Computed values

With r2SCAN meta-GGA, we obtain for MnFe3Ir12 (P4/mmm) an elastic constant (C11) of 451 GPa, an elastic constant (C12) of 228 GPa, an elastic constant (C13) of 225 GPa, an elastic constant (C33) of 447 GPa, an elastic constant (C44) of 216 GPa and an elastic constant (C66) of 219 GPa.
With r²SCAN+rVV10 shifted to the HSE06 gap, we obtain for Tl2TeAt4 (I4/mmm) a calculated onset above band gap of 0.48 eV, an onset of direct absorption at 10 per μm of 2.39 eV, a direct absorption at 589 nm of 1.2 per μm and an efficiency of an ideal solar cell 0.5 μm thick by direct absorption of 17.0 %.
Calculations on MgHf2ZrIr4 (R-3m, no. 166) with r2SCAN meta-GGA yield a reflectance (450 nm) of 39 %, a reflectance (550 nm) of 39 %, a reflectance (633 nm) of 47 % and a reflectance (650 nm) of 48 %.
Calculations on Zn2InRuO6 (C2/c, no. 15) with r2SCAN meta-GGA yield an elastic constant (C44) of 76.8 GPa, an elastic constant (C55) of 46.0 GPa, an elastic constant (C66) of 30.0 GPa, an elastic constant (C15) of -3.3 GPa, an elastic constant (C25) of 10.2 GPa and an elastic constant (C35) of -15.6 GPa.
With r²SCAN+U, we obtain for MgV4O10 (Pm) an electron density of states mass of 6.2 m_e, an effective density of conduction states at 300 K of 3.8e+20 per cm³, a distance to the next conduction band of its spin of 0.04 eV, a hole mass of 11 m_e, a hole density of states mass of 14 m_e and an effective density of valence states at 300 K of 1.3e+21 per cm³.
Calculations on LaAu8Bi3 (R3m) with r2SCAN meta-GGA yield an electrons per atom (filled shells, La 5d) of 2.1, a band centre from the Fermi level (filled shells, La 5d) of -3.53 eV, an electrons per atom (filled shells, La 4f) of 0.2, a band centre from the Fermi level (filled shells, La 4f) of -2.60 eV, an electrons per atom (filled shells, Au 5d) of 9.7 and a band centre from the Fermi level (filled shells, Au 5d) of -4.57 eV.
With r2SCAN meta-GGA, we obtain for Na3VO3S (R3c) a mean Bader charge (Na) of 0.88 e, a mean Bader charge (V) of 2.08 e, a mean Bader charge (O) of -1.17 e and a mean Bader charge (S) of -1.23 e.
With r2SCAN meta-GGA, we obtain for La3Ni2Zn9 (Immm, no. 71) a nearest neighbours (Ni–Zn) of 2.49 Å, a nearest neighbours (Zn–Zn) of 2.50 Å and a nearest neighbours (La–Zn) of 3.04 Å.
Calculations on CoAm2O4 (P-1, no. 2) with r²SCAN+U yield a volume of 13 Å³ per atom.
Calculations on TlMnP3O9 (Pnma, no. 62) with r²SCAN+U yield a nearest neighbours (P–O) of 1.47 Å, a nearest neighbours (Mn–O) of 2.11 Å and a nearest neighbours (Tl–O) of 2.79 Å.
Calculations on Pd8Te2Se (C2/m, no. 12) with r2SCAN meta-GGA yield a reflectance (450 nm) of 50 %, a reflectance (550 nm) of 52 %, a reflectance (633 nm) of 53 % and a reflectance (650 nm) of 53 %.
Calculations on C4H14Br4N2Pb (P-1, no. 2) with r²SCAN+rVV10 yield an elastic constant (C24) of -0.5 GPa, an elastic constant (C25) of -0.1 GPa, an elastic constant (C26) of -0.5 GPa, an elastic constant (C34) of -2.9 GPa, an elastic constant (C35) of 0.0 GPa and an elastic constant (C36) of 1.3 GPa.